DFT results

Task: estimate the r2SCAN meta-GGA result for Er on α-Ga2O3(11-20).
Answer: interface energy -9.62 J m-2

Task: estimate the r2SCAN meta-GGA result for a HfIr3/β-Ga2O3(100) Schottky contact.
Answer: interface energy 0.75 J m-2